Calculated properties

compound & symmetry & theory & result \\
\hline
Fm-3m Au(111) on P6/mmm NbAu2(11-20), fit 3 & - & r²SCAN+rVV10 & work of separation per unit area 3.08 J/m²; shortest interatomic distance across the interface 2.69 Å; work function of Au minus that of NbAu₂ 0.0979 eV \\
orthorhombic ZnGeN₂ & Pna2₁ & HSE06 with spin-orbit coupling where it matters, averaged at 300 K, over all directions & ⟨mh*⟩ (HSE06) 1.27 mₑ \\